cyclo[C(CH2CH3)CH2CH2CHCH] adsorbed on Mo(110) | rev-vdW-DF2 | minimum adsorbate–surface C–Mo distance: 2.23 Å | minimum adsorbate–surface H–Mo distance: 2.01 Å | longest intra-adsorbate C-C bond length: 1.54 Å | d(C–H) in the adsorbate: 1.17 Å